{"formula": "CaNb2IrPt", "sg": "No. 42", "xc": "DFT-HSE06", "V/N [Å³/atom]": 20.8}
{"formula": "FeRhPd", "sg": "P4/nmm", "case": "(110) surface, 3.8 Å film", "xc": "DFT-PBEsol", "surface formation energy [J m-2]": 2.38}
{"formula": "K2IrBr6", "sg": "No. 225", "xc": "DFT-PBEsol", "Poisson's ratio from the Hill-averaged bulk and shear moduli": 0.360}
{"formula": "VAl2", "sg": "No. 70", "case": "Ge(Al) (next to 8 Al and 4 V), substituted fraction x = 1/32", "xc": "DFT-r2SCAN", "substitution energy [eV]": 0.53}